Simulation summary

Compound, Space group, System, Functional, Remark, Result
Ba4Pb2Ga3Ta3O18, Imm2, K on Ba's site, "r²SCAN, against HSE06's band edges", -, "dopant acceptor ionisation energy from the valence-band edge 0.57 eV; min(E_T − E_V, E_C − E_T) for the deepest defect level 0.57 eV"
Al3MgC2N, P63/mmc, Be-for-Al substitution, "r²SCAN+rVV10, against HSE06's band edges", -, "dopant acceptor ionisation energy from the valence-band edge 0.24 eV; min(E_T − E_V, E_C − E_T) for the deepest defect level 0.24 eV"
HfSc2ZnSr2Ba2O8Te2, I-4m2, N-for-O substitution, "r²SCAN, against HSE06's band edges", -, "dopant acceptor ionisation energy from the valence-band edge 0.27 eV; min(E_T − E_V, E_C − E_T) for the deepest defect level 0.27 eV"
ordered Mg0.75Cd0.25S, Pmn21, Li-for-Mg substitution, "r²SCAN, against HSE06's band edges", -, dopant acceptor ionisation energy from the valence-band edge 1.06 eV
Ca3PbS4, P21/m, P on S's site, "r²SCAN, against HSE06's band edges", -, dopant acceptor ionisation energy from the valence-band edge 0.63 eV
ZrPtBa2O6, Fm-3m, K-for-Ba substitution, "r²SCAN+rVV10, against HSE06's band edges", -, "dopant acceptor ionisation energy from the valence-band edge 0.42 eV; min(E_T − E_V, E_C − E_T) for the deepest defect level 0.42 eV"
HgAgLaCaO4, P2/c, Na-for-Ca substitution, "r²SCAN, against HSE06's band edges", -, "dopant acceptor ionisation energy from the valence-band edge 0.81 eV; min(E_T − E_V, E_C − E_T) for the deepest defect level 0.81 eV"
Be7H4Te5, P1, Sb-for-Te substitution, "r²SCAN+rVV10, against HSE06's band edges", -, "dopant acceptor ionisation energy from the valence-band edge 0.84 eV; min(E_T − E_V, E_C − E_T) for the deepest defect level 0.84 eV"
ZnUO4, P21/c, Li on Zn's site, "r²SCAN, against HSE06's band edges", -, dopant acceptor ionisation energy from the valence-band edge 0.57 eV
SnTh3O7, P4/nmm, Y-for-Th substitution, "r²SCAN+rVV10, against HSE06's band edges", -, "dopant acceptor ionisation energy from the valence-band edge 0.42 eV; min(E_T − E_V, E_C − E_T) for the deepest defect level 0.42 eV"
Ag2SrO2, I41/amd, Rb-for-Sr substitution, a hydrogen-like model (on r²SCAN's band mass), a hydrogen-like estimate, "dopant acceptor ionisation energy from the valence-band edge 0.03 eV; min(E_T − E_V, E_C − E_T) for the deepest defect level 0.03 eV"
cristobalite-type PON, I212121, Si-for-P substitution, "r²SCAN, against HSE06's band edges", -, "dopant acceptor ionisation energy from the valence-band edge 1.75 eV; min(E_T − E_V, E_C − E_T) for the deepest defect level 1.75 eV"
Al5GaP6, P31m, Si-for-P substitution, "r²SCAN+rVV10, against HSE06's band edges", -, "dopant acceptor ionisation energy from the valence-band edge 0.83 eV; min(E_T − E_V, E_C − E_T) for the deepest defect level 0.83 eV"
ordered Ga0.5Al1.5Te3, P1, Be-for-Al substitution, "r²SCAN, against HSE06's band edges", -, "dopant acceptor ionisation energy from the valence-band edge 0.40 eV; min(E_T − E_V, E_C − E_T) for the deepest defect level 0.40 eV"
ordered Na0.75Li0.25BaTeF, P-42m, K-for-Ba substitution, "r²SCAN+rVV10, against HSE06's band edges", -, "dopant acceptor ionisation energy from the valence-band edge 0.57 eV; min(E_T − E_V, E_C − E_T) for the deepest defect level 0.57 eV"
SiSe2, P21/c, Al-for-Si substitution, "r²SCAN+rVV10, against HSE06's band edges", -, "dopant acceptor ionisation energy from the valence-band edge 0.78 eV; min(E_T − E_V, E_C − E_T) for the deepest defect level 0.78 eV"